DFT results

Formula	Symmetry	Case	Method	Result
CaIrIn4	Pmma	(211) surface	r²SCAN	surface energy 0.9 J/m2
NiMoO(PO4)2	Pnma	-	r²SCAN+U	volume 13 Å³/atom
(101) TiNi14Si surface	P4/mmm, tetragonal	-	r²SCAN	adsorption energy of whole NH3 in r2SCAN -1.30 eV
BaPbF6 (barium hexafluoroplumbate(IV))	R-3m, rhombohedral	-	r²SCAN	density 6.00 g/cm³; energy above competing phases 12 meV/atom; cohesive energy 4.22 eV/atom
Al3SbTe3	R3m	-	DD-RSH-CAM with spin-orbit coupling	computed excess of the least direct gap over the band gap by DD-RSH-CAM 0.02 eV
Ag4AuRu3(SO4)8	C2/m, monoclinic	-	HSE06	computed band gap 0.6 eV
Mg2Zn2TeS3	P-4m2	-	r²SCAN	net moment 0.0 μB/atom
IrTaO4	P-421m, tetragonal	-	r²SCAN	bulk modulus 271 GPa
Sc3TiAs4	P63/mmc, hexagonal	-	r²SCAN	bulk modulus 98 GPa
Cu12Ga5Al7S24	P1	gap: HSE06, wavelength: 589, thickness: 500	r²SCAN with independent particles and HSE06's gap	spread of the onset of absorption between polarisations 0.09 eV; absorption coefficient at 589 nm 0.00 per μm; limiting solar efficiency of a film 500 nm thick 5.9 %; electronic permittivity by independent particles 5.96; Abbe number 12.8
Mg2SnSiP4	Pc, monoclinic	-	r²SCAN+rVV10	computed band gap 1.9 eV
Al5P3Te3	Cc, monoclinic	-	r²SCAN	energy of formation -0.6 eV/atom